First-principles data

LAK on r²SCAN geometries gives GaN (P63mc) with Ge on 1.39% of the N sites (6.1×10²⁰ cm⁻³) (periodic array of neutral dopants, at the undoped r2SCAN lattice, no spin-orbit coupling) (remark: not checked against measurements) a computed mean energy of the lowest minority-spin Ge p level in the gap (above the valence band edge) of 0.88 eV, a computed bottom of the lowest minority-spin Ge p level in the gap (above the valence band edge) of 0.85 eV, a computed top of the lowest minority-spin Ge p level in the gap (above the valence band edge) of 0.90 eV, a filling of the lowest minority-spin Ge p level in the gap of 100 % and a share on Ge of the lowest minority-spin Ge p level in the gap of 29 %.
HSE06 on r²SCAN geometries gives an In atom (bonded to 5 O at 2.02 to 2.26 Å) in amorphous mixed oxide of indium, gallium and zinc in the atomic proportions 2:1:2 (pristine, quenched model 4) (remark: such values missed their lab check, which had only other elements; a learned potential made the glass) a C_Q(¹¹⁵In) of 231 MHz.
LAK on r²SCAN geometries predicts that a Ga atom (bonded to 4 O; 3.61 Å from the defect) at interstitial H (charge -1; as a hydroxyl; nearest metals Zn at 2.5 Å, Zn at 2.7 Å, Zn at 2.8 Å, Ga at 2.9 Å and Ga at 3.0 Å) in amorphous gallium-zinc oxide (1:2 Ga:Zn) (remark: such values missed their lab check; a learned potential made the glass; it may ionize in a larger cell; metals trap two of the electrons, and in HSE06 such forms are almost never as stable as charge +1) has a gallium-71 quadrupolar coupling C_Q of 31.6 MHz.
r²SCAN on r²SCAN+rVV10 geometries predicts that an O atom (bonded to H, and to 3 Rh of the surface) of intact adsorbed OH on clean Rh(111) (at a coverage of 1.01/nm²) has a net Bader charge of the oxygen atom in the ground state of -1.15 e, a Q_Bader of O (final state, incl. core-hole charge) of -1.01 e and an adsorbate Bader electron gain in the core-hole state (overstates charge transfer) of 0.53.
HSE06-D3(BJ)//r²SCAN+rVV10 predicts that the reaction O-MoCl4* + H2O → O-MoCl3(OH)* + HCl (co-reactant's ligand exchange; following O-H* + MoCl5 → O-MoCl4* + HCl; the grafted Mo is bonded to one O of the surface) on hydroxylated (0001) surface of α-Al2O3 with a bridging OH density of 15.3 nm⁻² (lateral cell area of 1.37 nm²) (remark: r2SCAN+rVV10 missed its lab check on barriers) has a surface reaction barrier from the adsorbed reactant, E_act of 0.89 eV, a relative energy of the transition state (zero = separated reactants) of 0.19 eV, a barrier for the back reaction of the adsorbed products of 0.42 eV and an E_a,overall incl. desorption (largest energy increase from any state to a later one) of 1.05 eV.
DD-PBE0 gives nitrogen incorporated in place of oxygen in the amorphous InGaZnO4 network (O site originally coordinated by two Ga (1.85, 1.86 Å) and one Zn (2.11 Å), Fermi level at the CBM, referenced to ½N2 and ½O2) (remark: a learned potential made the glass; not checked against measurements, and a related check on crystals missed; one site in one model; includes a lasting rearrangement of the glass) an energy of formation for charge state +1 of 5.59 eV.
rev-vdW-DF2 predicts that CH2* → CH* + H* on the Si-terminated NiSi2(111) surface has a C–H distance in the transition state, breaking bond of 1.63 Å, an imaginary frequency of the transition state (magnitude, rigid slab) of 795 cm^-1, a q_ads(TS), net Bader charge of -1.57 e and a zero-point energy contribution to the forward activation barrier of -0.18 eV.
PBE0-D3(BJ)/SMD//B3LYP-D4 gives the splitting of the Ge–N bond of Ge(OH)3-NHGe(OH)3 (a molecular model of the oxidised surface of germanium nitride) on reaction with HCl in water (reactants plus 3 explicit H2O, preformed etchant complex conc. 1 M, associative mechanism) (remark: this method missed its lab check) a G(reactant complex) − G(separated reactants) at 25 °C of -15.6 kJ/mol, a free energy of the Ge–Cl bond-forming transition state TS1 relative to the isolated reactants at 25 °C of 3.3 kJ/mol, a free energy of the adduct intermediate relative to the isolated reactants at 25 °C of -21.2 kJ/mol, a ΔG(isolated reactants → transition state 2) for cleavage of the Ge–N bond at 25 °C of 9.7 kJ/mol and a Gibbs free energy of the product complex relative to the separated reactants at 25 °C of -19.1 kJ/mol.
HSE06 gives one Cl atom replacing one O atom in amorphous In-Ga-Zn oxide (In:Ga:Zn atomic ratio 3:1:1) (where the host O atom was bonded to Zn at 1.96, 2.06 and 2.14 Å and to In at 2.08 Å) (remark: a learned potential made the glass; not checked against measurements; one site in one model) a V_O filling energy per ½Cl2 (charge 0 vacant, +1 occupied, ε_F at the CBM, negative if energy is released) of -1.94 eV and a V_O filling energy per ½Cl2 (charge +2 vacant, +1 occupied, ε_F at the CBM, negative if energy is released) of -1.85 eV.
LAK ΔSCF on r²SCAN geometries predicts that an O atom (bonded to 2 Hf at 2.08 to 2.14 Å and 1 Ti at 2.08 Å; 2.5 Å from the defect's centre; 2.0 Å into the monoclinic HfO2(010) from the electrode's outer plane) at an O vacancy (2.0 Å into the monoclinic HfO2(010) from the electrode's outer plane) in a stack of (010)-oriented monoclinic HfO2 between two (001)-oriented TiN electrodes with O added at an areal density of 3.7 nm⁻² (remark: atoms' shifts narrowly missed their lab check; one small model of the interface; a lower structure may be missing; the oxide's binding energies are probably too high) has an O 1s CEBE (zero at E_F, scale calibrated to one measured line) of 530.45 eV.
r2SCAN gives an isolated [111] wire in vacuum, 1.24 nm in diameter, of tantalum metal in Im-3m, no. 229 (19 atoms per unit cell) (remark: this method missed its lab check on elements' work functions; magnetic here, unlike the bulk, perhaps spuriously) a work function of 4.27 eV.
r2SCAN gives the polar Pca2₁ phase of Hf0.5Zr0.5O2 with 3.12 cat.% Ca and compensating vacancies on 1.56% of O sites ((111) film, equibiaxial strain -1%, one SQS realization, cell contents Zr16Hf15CaO63) (remark: not checked against measurements) a lattice constant a of 5.244 Å, a cell parameter b of 5.042 Å and a unit-cell edge c of 5.083 Å.